First-principles data

With LAK on r2SCAN geometries, we obtain for an O atom (neighbours Ga at 1.91 Å (which has 5 O), In at 2.06 Å (5 O), In at 2.12 Å (3 O); 3.34 Å from the defect) at an O vacancy holding one H (charge 0; as H on metal; the missing O was bonded to 2 In and 1 Zn; nearest metals In at 1.9 Å, In at 2.2 Å, Zn at 2.4 Å, Ga at 3.4 Å and Ga at 3.6 Å) in amorphous form of InGaZnO$_4$ (remark: not checked against measurements; a learned potential made the glass; it may ionize in a larger cell; this form is never the stable one in HSE06) a Fermi contact coupling A$_{iso}$ of ¹⁷O of -85.0 MHz, a smallest-magnitude principal value of the ¹⁷O hyperfine tensor of -77.0 MHz, a principal ¹⁷O HFCC (middle in magnitude) of -78.0 MHz and a ¹⁷O hyperfine tensor eigenvalue of greatest magnitude of -100 MHz.